{"compound": "Gd2Rh2Hg", "space_group": "P4/mbm, no. 127", "method": "r2SCAN+rVV10", "mass density [g/cm³]": 11.49, "decomposition energy ΔEd (compound minus competing phases) [meV/atom]": 6, "cohesive energy per atom [eV per atom]": 4.88, "total density of states (TDOS) at EF [per eV per atom]": 0.60}
{"compound": "Ti3GeN2", "space_group": "P63/mmc, no. 194", "method": "GGA-PBEsol", "V/N [Å³ per atom]": 11.4}